Task: estimate the DFT-r2SCAN result for a (100) film of Y2Pd2In (about 8 Å thick, with Ge for the outermost Pd).
Answer: work function φ 3.48 eV

Q: What does DFT-PBEsol give for the (11-20) surface plane of Mn2Rh3Ge [P-3m1, #164] (slab thickness = 6.4 Å)?
A: The work function φ is 4.75 eV.

Q: What does DFT (LDA) give for a (001) film of TiRh (about 8 Å thick)?
A: The work function φ is 4.26 eV.

Q: What does DFT-HSE06 give for the (11-20) surface plane of V3CrAl2C2 [P3m1, #156] (slab thickness = 4.3 Å)?
A: The work function φ is 4.11 eV.

Q: What does DFT-HSE06 give for a (11-20) slab of IrCo2Ni (~8 Å thick, outermost Co replaced by Rh) (remark: doubtful)?
A: The work function φ is 4.50 eV.

Q: What does DFT-PBEsol give for the (110) surface of Ti4CoZn3 [P4/mmm] (6.4 Å film)?
A: The work function φ is 4.29 eV.

Task: estimate the DFT-r2SCAN result for a neutral vacancy on the Sb sublattice in a sheet of Sb2Te5 (35 atoms per supercell).
Answer: work function φ 4.32 eV

Task: estimate the SG4 result for the (100) surface plane of ScZrS [P4/nmm, #129] (slab thickness = 7.2 Å).
Answer: work function φ 3.27 eV